Computed values

The reaction Hf(OiPr)4 → C12H27HfO4* + H* (by C-H scission; Hf(OiPr)4 = tetraisopropoxohafnium) at a full inhibitor layer of butanethiol (bound by BuSH → C4H9S* + ½ H2; 5.7 per nm²), less one molecule per cell, on Ru (0001), bare (1.57 nm² periodic slab model) was studied in r2SCAN+rVV10 (remark: an unconfirmed saddle), where its reacting C-H distance at the transition state equals 1.64 Å, its reacting H-Ru distance at the transition state equals 2.31 Å and its reacting C-Ru distance at the transition state equals 2.34 Å.
The reaction Hf(NMe2)4 → C8H23HfN4* + H* (by C-H scission; Hf(NMe2)4 = tetrakis(dimethylamido)hafnium) at a full inhibitor layer of 1,3-dimethylimidazol-2-ylidene (bound by IMe → C5H7N2* + ½ H2; 3.4 per nm²), less one molecule per cell, on W (110), bare (1.48 nm² periodic slab model) was studied in r2SCAN+rVV10, where its reacting C-H distance at the transition state equals 1.50 Å, its reacting H-W distance at the transition state equals 1.83 Å and its reacting C-W distance at the transition state equals 2.51 Å.